1. PbZrF<sub>8</sub> (space group Pc): DFT (r2SCAN) theoretical smallest direct band-gap energy E<sub>g</sub>,dir 2.86 eV
2. Hf<sub>2</sub>SnS<sub>5</sub> (space group P3m1): DFT (PBE) ΔE<sub>f</sub> -1.27 eV atom⁻¹
3. Ir2CuSn4P (space group I-42m): DFT (r2SCAN) mean atomic volume 25.8 A^3/atom
4. LiWO<sub>2</sub> (space group P-1): hybrid DFT (HSE06) theoretical VBM–CBM gap 1.59 eV
5. SrAg<sub>2</sub>In<sub>3</sub> (space group P6/mmm): DFT (r2SCAN) mean atomic volume 24.7 A^3/atom
6. ErAsTe (space group Pnma): DFT (r2SCAN) ρ 8.28 g/cm^3, E<sub>hull</sub> (compound itself excluded from the hull) -3 meV/atom
7. rock-salt CdS (space group Fm-3m): r²SCAN+rVV10 rigidity modulus 40 GPa, Young's modulus (Y) 105 GPa; vs expt.: CdS (hexagonal, P63mc): shear modulus 15 GPa (polycrystal, 293 K), Young's modulus 42 GPa (293 K, polycrystal average from single-crystal data)
8. Ta<sub>3</sub>TeI<sub>4</sub>Br<sub>3</sub> (space group P3m1): hybrid DFT (HSE06) theoretical VBM–CBM gap 1.44 eV
9. CoN2O2F4 (space group P-1): r²SCAN+U+rVV10 mean atomic volume 12.0 A^3/atom
10. LiLaSi (space group P6<sub>3</sub>/mmc): DFT (r2SCAN) ΔE<sub>f</sub> -0.60 eV atom⁻¹
11. yttrium disulfide (space group P2<sub>1</sub>/c): DFT (r2SCAN) total magnetic moment per atom 0.00 μ_B/atom
12. MnPdAs (space group P4/nmm): DFT (r2SCAN) mean atomic volume 16.3 A^3/atom
13. lithium cadmium borate (space group P-6): r²SCANh ΔE<sub>f</sub> -2.16 eV atom⁻¹
14. BaCo2O4 (space group I-4): r²SCAN+U largest site-resolved magnetic moment 2.74 μ_B, magnetization 0.00 T
15. La(OH)<sub>3</sub>·5H<sub>2</sub>O (space group Cm): r²SCAN+rVV10 ρ 2.28 g/cm^3, E<sub>hull</sub> (compound itself excluded from the hull) 63 meV/atom, E<sub>coh</sub> per atom 3.95 eV atom⁻¹
16. SnP<sub>2</sub>S<sub>6</sub> (space group R3): HSE06+D3 mean atomic volume 21.5 A^3/atom
17. Cu<sub>2</sub>PO<sub>4</sub> (space group I-42m): vdW-DF3-opt2 (remark: the magnetic order is undecided) largest site-resolved magnetic moment 0.36 μ_B, magnetization 0.14 T, absolute spin polarisation at the Fermi level 88 %, energy advantage of parallel spin alignment over the best alternative arrangement 4.7 meV per magnetic atom
18. SrHgPb (space group P63/mmc): DFT (r2SCAN) mean atomic volume 32.1 A^3/atom
19. TlPrHgTe<sub>3</sub> (space group Cmcm): r²SCAN+rVV10 bulk modulus B 27 GPa
20. N<sub>2</sub>S<sub>4</sub>O<sub>4</sub> (space group P1): PBE+D3 ρ 2.12 g/cm^3
21. PdAuSn<sub>2</sub> (space group P-3m1): DFT (r2SCAN) rigidity modulus 29 GPa, Young's modulus (Y) 80 GPa
22. Ca7N (space group P-3m1): r²SCAN+rVV10 ΔE<sub>f</sub> -0.31 eV atom⁻¹
23. graphitic BC<sub>3</sub> (space group P6<sub>3</sub>/mmc): r²SCAN+rVV10 total magnetic moment per atom 0.00 μ_B/atom
24. Na2TiO3 (space group I4122): DFT (r2SCAN) mean atomic volume 14.1 A^3/atom
25. BaTiO3 (space group Amm2): r²SCANh theoretical VBM–CBM gap 3.54 eV; vs expt.: BaTiO3 (tetragonal, P4mm): band gap 3.2 eV
26. K<sub>2</sub>SbCl<sub>6</sub> (space group P-1): DFT (r2SCAN) ρ 2.57 g/cm^3, E<sub>hull</sub> (compound itself excluded from the hull) 10 meV/atom, E<sub>coh</sub> per atom 2.88 eV atom⁻¹
27. CoAuSe<sub>2</sub>Br<sub>4</sub> (space group Fdd2): hybrid DFT (HSE06) theoretical VBM–CBM gap 1.30 eV
28. CoFeO(AsO<sub>4</sub>) (space group C2/c): DFT (r2SCAN) largest altermagnetic splitting between spin-up and spin-down bands 0.31 eV, mean altermagnetic band splitting 0.063 eV, E(lowest non-altermagnetic order) − E(lowest altermagnetic order) 80.2 meV per magnetic atom
29. Li<sub>7</sub>V<sub>2</sub>O<sub>2</sub>Cl<sub>9</sub> (space group Immm): r²SCAN+U+rVV10 ρ 2.53 g/cm^3, E<sub>hull</sub> (compound itself excluded from the hull) 19 meV/atom
30. NiSiP<sub>2</sub> (space group P-1): DFT (r2SCAN) mean atomic volume 14.9 A^3/atom
31. C15 HfW2 (space group Fd-3m): DFT (PBE) total magnetic moment per atom 0.00 μ_B/atom
32. Ir2VGa (space group I4/mmm): DFT (r2SCAN) mean atomic volume 13.8 A^3/atom